DFT results

formula; space group; system; method; change in total magnetic moment [μB]
cubic ZrOS; -; neutral point defect V_Zr, Zr-rich; r2SCAN; 0.0
NiNb₂O₆; No. 60; neutral point defect V_O, site 8d at 0.08 0.12 0.91, O-rich; r2SCAN+U; -2
Mg₂GaPN₄; No. 31; neutral point defect V_Ga, Ga-rich; r2SCAN; 3
VMoO5; P4/n; neutral O vacancy, site 2c at 0.25 0.25 0.73, O-rich; r2SCAN+U+rVV10; 2